Calculated properties

When Se on the P site in NaP (space group P2₁2₁2₁) (site 4a at 0.15 0.18 0.12) is calculated with r2SCAN with HSE06 band edges, the number of unpaired electrons (q = +1) is 0.00, the number of unpaired electrons (q = 0) is 1, the number of unpaired electrons (q = -1) is 0.00, the number of unpaired electrons (q = -2) is 1 and the number of unpaired electrons (q = -3) is 0.00.

We ran r²SCAN on the (110) surface of TcAl₆ (space group Cmcm) (terminated by Al over 2 Al) and found that its surface energy σ is 1.4 J/m2.